{"compound": "first transition state in the aqueous cleavage of the Si-Sb bond of Si(OH)3-SbH2 (a cluster model of antimony-doped silicon) by HF2⁻", "system": "3 further explicit waters, etchant at 1 mol/L, associative path; at this point: Si-F forms", "method": "B3LYP-D4/C-PCM", "Si-Sb distance (bond to the leaving group) [Å]": 2.590, "magnitude of the imaginary frequency [cm-1]": 142, "Si-F distance (forming bond) [Å]": 2.296, "angle between the forming bond and the bond to the leaving group [degrees]": 78}
{"compound": "SiO2 etching by aqueous OH⁻ plus N(CH3)4⁺ (cluster Si(OH)F2-OSi(OH)3, Si-O bond broken)", "system": "reactants plus 3 explicit H2O, preformed etchant complex conc. 1 M, associative mechanism", "method": "B3LYP-D4/C-PCM", "remark": "this method missed its lab check", "Gibbs energy rise at 25 °C (between the two points that set ωB97M-V's barrier) [kJ/mol]": 61.8}
{"compound": "the gas-phase ligand exchange Ni(CH2CHCH2)Cp + SiCl4 → NiCpCl + SiCl3CH2CHCH2", "method": "ωB97M-V//ωB97X-D3(BJ)", "remark": "not checked against measurements; part of the path wasn't followed, so the barrier may be higher", "activation enthalpy at 298 K (from separated reactants, singlet path) [kJ/mol]": 116.7}
{"compound": "clean MgO(100)", "system": "ordered monolayer of the thiol C12H26S (R-SH → RS* + H*, R = dodecyl, H* on a surface anion), Γ = 3.79 molecules nm⁻², 1/cell", "method": "rev-vdW-DF2", "remark": "this kind of calculation missed its lab check; such changes were mostly too negative; protons moved, so the layer isn't quite the equation's product", "change in work function on coating (the step in the vacuum level, with no band bending) [eV]": -1.02}